First-principles data

| Formula | Symmetry | Case | Theory | Remark | Result |
|---|---|---|---|---|---|
| HfNiSi4 | R-3m | (11-20) surface, 3.7 Å film | GGA-PBEsol | - | density of electronic states g(E) within roughly 0.2 eV on either side of the Fermi level 0.509 states/eV per atom |
| CoFe intermetallic | Imma | (010) surface, 7.9 Å film | GGA-PBE | - | density of electronic states g(E) within roughly 0.2 eV on either side of the Fermi level 0.894 states/eV per atom; spin polarization around the Fermi energy -62.60 %; maximum spin magnetic moment on a single atom 2.681 μB |
| (001)-oriented beta-zirconium monosilicide surface | - | 17.0 Å film | GGA-PBE | - | density of electronic states g(E) within roughly 0.2 eV on either side of the Fermi level 0.376 states/eV per atom |
| Heusler LiAg2Sn | - | - | GGA-PBE | - | density of electronic states g(E) within roughly 0.2 eV on either side of the Fermi level 0.226 states/eV per atom; mean magnitude of the group velocity on the Fermi surface 12.29 10⁵ m/s |
| NiPt intermetallic | - | slab cut parallel to the (110) plane, about 8 Å thick ({100} on the underlying cubic axes), with Al for the outermost Pt | GGA-PBE | - | density of electronic states g(E) within roughly 0.2 eV on either side of the Fermi level 0.854 states/eV per atom |
| titanium (Ti) | - | slab cut parallel to the (111) plane, about 14 Å thick, with Nb for the outermost Ti | GGA-PBE | - | density of electronic states g(E) within roughly 0.2 eV on either side of the Fermi level 1.680 states/eV per atom |
| NiAs-type scandium monotelluride | P6_3/mmc | - | GGA-PBE | - | density of electronic states g(E) within roughly 0.2 eV on either side of the Fermi level 0.768 states/eV per atom; mean magnitude of the group velocity on the Fermi surface 3.454 10⁵ m/s |
| (111)-oriented face-centered cubic cobalt metal surface | - | 6.1 Å film | DFT-LDA | - | density of electronic states g(E) within roughly 0.2 eV on either side of the Fermi level 1.381 states/eV per atom; spin polarization around the Fermi energy -77.14 %; maximum spin magnetic moment on a single atom 1.704 μB |
| WC-type CrC | P-6m2 | (11-20) surface, 6.7 Å film | GGA-PBEsol | doubtful | density of electronic states g(E) within roughly 0.2 eV on either side of the Fermi level 0.643 states/eV per atom |
| CoNi2Si6 | P-3m1 | (10-10) surface, 9.8 Å film | DFT-LDA | - | density of electronic states g(E) within roughly 0.2 eV on either side of the Fermi level 0.329 states/eV per atom |
| Ag2In5 intermetallic | - | slab cut parallel to the (001) plane, about 7 Å thick ({210} on the underlying cubic axes), with Au for the outermost In | RPBE | doubtful | density of electronic states g(E) within roughly 0.2 eV on either side of the Fermi level 0.354 states/eV per atom |
| (100)-oriented Si3CGe2 surface | I-4m2 | 9.1 Å film | GGA-PBEsol | - | density of electronic states g(E) within roughly 0.2 eV on either side of the Fermi level 0.256 states/eV per atom |
| RuNi intermetallic | P4/mmm | (110) surface, 9.2 Å film | GGA-PBE | - | density of electronic states g(E) within roughly 0.2 eV on either side of the Fermi level 1.601 states/eV per atom |
| Fe2SSe | P4mm | - | GGA-PBE | doubtful | density of electronic states g(E) within roughly 0.2 eV on either side of the Fermi level 0.628 states/eV per atom; mean magnitude of the group velocity on the Fermi surface 2.826 10⁵ m/s |
| TiCo | Pm-3m | (110) surface, 16.6 Å film | GGA-PBEsol | doubtful | density of electronic states g(E) within roughly 0.2 eV on either side of the Fermi level 0.958 states/eV per atom; maximum spin magnetic moment on a single atom 0.690 μB |
| (010)-oriented TaNb2CN2 surface | Imm2 | 8.8 Å film | GGA-PBE | - | density of electronic states g(E) within roughly 0.2 eV on either side of the Fermi level 0.419 states/eV per atom |
| (11-20)-oriented AlB2-type scandium diboride surface | P6/mmm | 6.3 Å film | AM05 | doubtful | density of electronic states g(E) within roughly 0.2 eV on either side of the Fermi level 0.605 states/eV per atom |
| palladium (Pd) | Fm-3m | (111) surface, 6.8 Å film | GGA-PBEsol | - | density of electronic states g(E) within roughly 0.2 eV on either side of the Fermi level 2.558 states/eV per atom |
| B11 TiCu | - | - | DFT-LDA | - | density of electronic states g(E) within roughly 0.2 eV on either side of the Fermi level 0.626 states/eV per atom; mean magnitude of the group velocity on the Fermi surface 3.861 10⁵ m/s |
| gallium(III) antimonide (GaSb) | I-4m2 | (100) surface, 5.4 Å film | DFT-LDA | doubtful | density of electronic states g(E) within roughly 0.2 eV on either side of the Fermi level 0.354 states/eV per atom |
| PtNiAl2 intermetallic | P4/mmm | (110) surface, 4.2 Å film | revPBE | - | density of electronic states g(E) within roughly 0.2 eV on either side of the Fermi level 0.606 states/eV per atom |
| (110)-oriented ZrTiGe2Si2 surface | F222 | 6.5 Å film | DFT-LDA | - | density of electronic states g(E) within roughly 0.2 eV on either side of the Fermi level 0.514 states/eV per atom |
| titanium niobium aluminum carbide (TiNbAlC) | P-3m1 | (10-10) surface, 5.3 Å film | GGA-PBE | - | density of electronic states g(E) within roughly 0.2 eV on either side of the Fermi level 0.742 states/eV per atom |
| titanium molybdenum sulfide (TiMo2S4) | C2/m | - | DFT-LDA | - | density of electronic states g(E) within roughly 0.2 eV on either side of the Fermi level 0.695 states/eV per atom |